Calculated properties

[r2SCAN+rVV10] monoclinic Rb₂NpO₂Br₄ (C2/m): me* at 22° from [101] = 20 mₑ